Computed values

Within rev-vdW-DF2, atomic H adsorbed on Mo(321) precovered with 10.8 F per nm² (1.11 nm² cell) is found to have a nearest surface Mo distance from adsorbate H of 1.92 Å.